With r²SCAN, we obtain for a Ge_P center (site 5 of 6) in Nb3TaAsP3 (space group #8) (sublattice concentration 1/12) a DOS within ~0.4 eV of EF of 0.310 states/eV per atom. With GGA-PBEsol, we obtain for Cu3PSe4 (space group #215) a DOS within ~0.4 eV of EF of 0.390 states/eV per atom. Calculations on a neutral O vacancy in Sr7Bi3O2 (space group I4/mmm) (24-atom cell) with r²SCAN+D4 yield a DOS within ~0.4 eV of EF of 0.509 states/eV per atom. With r²SCAN, we obtain for W2Co3Cu2Ni (space group C2) a DOS within ~0.4 eV of EF of 0.564 states/eV per atom and a mixing enthalpy with respect to R32 W2Co3Ni3 and R32 W2Co3Cu3 of -9.278 meV per atom. With MS-PBEl, we obtain for a V_Zr[0] center in Pd5PtZr2 (space group #55) (calculated in a cell of 32 atoms) a DOS within ~0.4 eV of EF of 0.491 states/eV per atom. With HSE06, we obtain for a Rh_V center in CsCl-type RuV (sublattice concentration 1/16) a DOS within ~0.4 eV of EF of 0.656 states/eV per atom. With r²SCAN+D3(BJ), we obtain for a Ta_Nb center in 1T-NbS2 (sublattice concentration 1/9) a DOS within ~0.4 eV of EF of 0.489 states/eV per atom. Calculations on a Zr_Hf center in Ga5Mn2Hf (space group #12) (sublattice concentration 1/4) with HSE06 yield a DOS within ~0.4 eV of EF of 0.267 states/eV per atom, a spin polarization P close to the Fermi level of -10.06 %, a total magnetic moment per cell of 26.49 μ_B and a largest on-site spin moment of 3.691 μ_B. Calculations on Sc4GeTeSe2 (space group P2/m) with r²SCAN yield a DOS within ~0.4 eV of EF of 0.424 states/eV per atom. Calculations on a neutral In interstitial in In2Ga6N7Sb (space group Pm) (32-atom cell) with HSE06 yield a DOS within ~0.4 eV of EF of 0.076 states/eV per atom. Calculations on Sc6Sn2Ge (space group P31m) with BEEF-vdW yield a DOS within ~0.4 eV of EF of 1.329 states/eV per atom. Calculations on Zn2PdAg3Mg2 (space group #69) with GGA-PBEsol yield a DOS within ~0.4 eV of EF of 0.299 states/eV per atom and a maximum zone-centre phonon frequency ω_max of the modelled cell of 282.1 cm⁻¹.